Mg14ZnGa [P-6m2], neutral Mg vacancy (next to 1 Ga, 10 Mg and 1 Zn), 48-atom cell, from the pure elements / r2SCAN (remark: doubtful) / formation energy 0.7 eV
trigonal Y3Zn2Ga [No. 164], V_Zn^{0}, 36-atom simulation cell, with respect to the elemental phases / PET-MAD-S 1.6 (machine-learned potential) / formation energy 1.1 eV
orthorhombic ordered In0.4Ga0.6P0.8As0.2 [No. 44], V_P^{0} (site 2 of 4), 30-atom simulation cell, with respect to the elemental phases / r2SCAN+SOC (remark: doubtful: it includes the strain energy of another functional's geometry) / formation energy 2.6 eV
monoclinic SrAu3Ge [No. 12], Sr_i^{0}, 30-atom simulation cell, with respect to the elemental phases / vdW-DF3-opt1 (remark: doubtful: it includes the strain energy of another functional's geometry) / formation energy -0.2 eV
rhombohedral RbYIn2I6 [No. 146], Y_i^{0}, 30-atom simulation cell, with respect to the elemental phases / PBEsol / formation energy 0.1 eV
Zr4VC2N3 [Imm2], neutral C-on-N antisite (site 3 of 3), 30-atom cell, from the pure elements / PBEsol / formation energy 1.9 eV
rhombohedral ordered Ba0.8Sr0.2Te [No. 166], Sr_Ba^{0} (site 2 of 2), 30-atom simulation cell, with respect to the elemental phases / PBEsol+D3(BJ) (remark: doubtful: it includes the strain energy of another functional's geometry) / formation energy 0.3 eV
rhombohedral RbLaS2 [No. 166], V_S^{0}, 28-atom simulation cell, with respect to the elemental phases / PET-OMat-S (machine-learned potential) / formation energy 4.5 eV
monoclinic CaMg11Pd [No. 12], V_Ca^{0}, 52-atom simulation cell, with respect to the elemental phases / HSE06 (remark: doubtful: it includes the strain energy of another functional's geometry) / formation energy 2.2 eV
PtPdTe3Se, V_Te^{0} (site 1 of 3) in a sheet, 24-atom simulation cell, with respect to the elemental phases / PET-MAD-S 1.6 (machine-learned potential) (remark: doubtful: it includes the strain energy of another functional's geometry) / formation energy 1.3 eV
CaH2O2 [P21/c], neutral H vacancy (site 2 of 2), 40-atom cell, from the pure elements / HSE06 / formation energy 2.8 eV
monoclinic Sb2S2Se [No. 12], V_Sb^{0} (3-fold site), 30-atom simulation cell, with respect to the elemental phases / LDA (remark: doubtful: it includes the strain energy of another functional's geometry) / formation energy 2.8 eV
tetragonal La2CuMn3Ge4 [No. 115], La_Mn^{0} (site 1 of 3), 30-atom simulation cell, with respect to the elemental phases / r2SCAN / formation energy 1.5 eV
rhombohedral RbK2Cu3As2 [No. 166], V_As^{0}, 32-atom simulation cell, with respect to the elemental phases / MACE-MPA-0 (machine-learned potential) / formation energy 2.6 eV
monoclinic YLuGe2O7 [No. 5], H_i^{0}, 33-atom simulation cell, with respect to the elemental phases / PBEsol / formation energy 1.8 eV
hexagonal Ca3N [No. 193], H_i^{0}, Ca-rich limit, 24-atom supercell / HSE06 (remark: doubtful: it includes the strain energy of another functional's geometry) / formation energy -0.6 eV
orthorhombic Ge5Si2C [No. 35], V_C^{0}, 32-atom simulation cell, with respect to the elemental phases / optPBE-vdW (remark: doubtful: it includes the strain energy of another functional's geometry) / formation energy -0.8 eV
trigonal La3FeAl3Si2 [No. 157], V_La^{0}, 27-atom simulation cell, with respect to the elemental phases / MACE-MPA-0 (machine-learned potential) / formation energy 3.2 eV
orthorhombic LaYRu2Zn [No. 44], Ru_La^{0}, 30-atom simulation cell, with respect to the elemental phases / BEEF-vdW (remark: doubtful: it includes the strain energy of another functional's geometry) / formation energy 2.6 eV
Sr2CaI6, V_I^{0} (next to 3 Sr) in a sheet, 45-atom simulation cell, with respect to the elemental phases / r2SCAN+D3(BJ)-ATM (remark: doubtful: it includes the strain energy of another functional's geometry) / formation energy 4.0 eV
monoclinic HfZr2NbZn8 [No. 8], Hf_Zn^{0} (site 3 of 4), 36-atom simulation cell, with respect to the elemental phases / r2SCAN+rVV10 / formation energy 0.9 eV
orthorhombic SbSBr (antimony sulfide bromide) [No. 62], Sb_S^{0}, 24-atom simulation cell, with respect to the elemental phases / r2SCAN+D3(BJ)-ATM (remark: doubtful: it includes the strain energy of another functional's geometry) / formation energy 2.1 eV
tetragonal ordered Hf0.5Ti0.5NiCuGa [No. 115], V_Cu^{0}, 32-atom simulation cell, with respect to the elemental phases / PET-OMat-S (machine-learned potential) / formation energy 0.1 eV
rhombohedral Ga4Al3As7 [No. 146], V_As^{0} (next to 1 Al and 3 Ga), 42-atom simulation cell, with respect to the elemental phases / r2SCAN (remark: doubtful) / formation energy 4.0 eV
tetragonal Y4ScP5 [No. 87], V_P^{0} (next to 2 Sc and 4 Y), 30-atom simulation cell, with respect to the elemental phases / PET-OMat-S (machine-learned potential) / formation energy 2.6 eV
Ag7Al3 [P1], neutral Al vacancy (site 3 of 3), 30-atom cell, Al-rich / HSE06 (remark: doubtful: it includes the strain energy of another functional's geometry) / formation energy 0.7 eV
orthorhombic ZrTa2MoS8 [No. 25], V_S^{0} (next to 1 Ta and 2 Zr), 24-atom simulation cell, with respect to the elemental phases / rVV10 / formation energy 2.4 eV
rhombohedral Mg5Y [No. 155], V_Mg^{0} (next to 10 Mg and 2 Y), Mg-rich limit, 24-atom supercell / PBEsol / formation energy 1.0 eV
rhombohedral BaMoO3 [No. 166], V_O^{0} (site 2 of 2), 30-atom simulation cell, with respect to the elemental phases / PBEsol (remark: doubtful) / formation energy 4.4 eV
hexagonal Zn7Al [No. 187], V_Zn^{0} (site 2 of 3), Zn-rich limit, 48-atom supercell / r2SCAN / formation energy 0.4 eV
hexagonal Nb4AuZnC2 [No. 187], C_i^{0}, 32-atom simulation cell, with respect to the elemental phases / r2SCAN / formation energy 1.1 eV
monoclinic ordered In0.4Al0.6P0.4As0.6 [No. 8], V_P^{0} (next to 2 Al and 2 In), 30-atom simulation cell, with respect to the elemental phases / r2SCAN+D3(BJ) (remark: doubtful: it includes the strain energy of another functional's geometry) / formation energy 3.7 eV